Simulation summary

According to rMS-RPBEl, triclinic SnInLiTe3Se [P1] has a theoretical Eg (direct) of 1.383 eV.

At the DFT (PBEsol) level, tetragonal RhCu2Al intermetallic [I4/mmm] shows a direction-averaged ρλ of 8.252 10⁻¹⁶ Ω m², a basal-plane ρλ of 9.057 10⁻¹⁶ Ω m², a ρ0λ along c of 7.007 10⁻¹⁶ Ω m² and a ν (Hill average) of 0.381.

At the LAK level, W2Nb2S4TeSe3 [Pm] (remark: doubtful: it includes the strain energy of another functional's geometry) shows an E_form of -0.76 eV/atom.

At the HSE06 hybrid DFT level, orthorhombic Ga2CaS2Se2 [Cccm] (lattice fixed to that of SrGa2S2Se2) shows a theoretical Eg (direct) of 3.271 eV.

According to HSE12s, hexagonal yttrium zirconium boride YZrB4 [P6/mmm] (superlattice period 1 + 1) has a theoretical bandgap of 0.00 eV.

At the revTPSS level, PdPt3Sn4 [Pm] shows a density of states within about 0.4 eV of the Fermi energy of 0.277 states/eV per atom.

At the r2SCAN meta-GGA level, Ta5NbCN2 [P3m1] shows a unit-cell parameter a of 3.102 Å, a lattice constant c of 14.64 Å, a mass density of 14.12 g/cm^3 and a mean NN distance of 2.176 Å.

According to optPBE-vdW, orthorhombic Ca4TeSeF4 [Cmmm] (under biaxial strain of +3% in the (001) plane) has a wavenumber of the lowest-lying optical phonon at the Brillouin zone centre (negative if imaginary) of 46.17 1/cm.

At the BEEF-vdW level, tetragonal Mn2FeZn intermetallic [P4/mmm] shows a volume per atom of 12.4 Å³ per atom.

According to r2SCAN meta-GGA, cubic calcium scandium ruthenium oxide Ca2ScRuO6 [Fm-3m] (remark: not the ground state) has a volume per atom of 12.3 Å³ per atom.

According to HSE06 hybrid DFT, monoclinic barium strontium molybdenum oxide BaSrMo2O8 [Pm] (under biaxial strain of -0.8% in the (100) plane) has a volume per atom of 16.7 Å³ per atom.

According to HISS, trigonal TiSi5C6 [P3m1] has a theoretical Eg (direct) of 2.676 eV, a direction-averaged hole mass mh (harmonic mean) of 0.711 m₀, a modulus of rigidity (Hill average) of 112.4 GPa, a Hill Young's modulus EH of 290.2 GPa, an elastic stiffness constant C11 of 498.3 GPa and an elastic stiffness constant C12 of 118.6 GPa.

At the DFT (PBEsol) level, tetragonal CaCu2Ag2 intermetallic [I4/mmm] shows a wavenumber of the lowest-lying optical phonon at the Brillouin zone centre (negative if imaginary) of 103.7 1/cm, a phonon-induced electrical resistivity parallel to the basal plane at 300 K of 7.521 μΩ-cm, a c-axis ρe-ph at 300 K of 6.070 μΩ-cm, an electron-phonon coupling constant λ of 0.193 and a conduction-electron mean free path at 300 K of 20.73 nm.

According to PET-OMAD-S (machine-learned potential), trigonal Mg2Y2LuIn intermetallic [P-3m1] (under biaxial strain of +1.5% in the (0001) plane) has a wavenumber of the lowest-lying optical phonon at the Brillouin zone centre (negative if imaginary) of 65.42 1/cm.

According to DFT (PBEsol), CaNa2SiSTe3 [Cm] (remark: doubtful) has an average ε∞ of 6.843 and a direction-averaged n(0) of 2.616.

According to MS-PBEl, tetragonal Zr2MoAg intermetallic [P4/mmm] has an E_form of -0.13 eV/atom.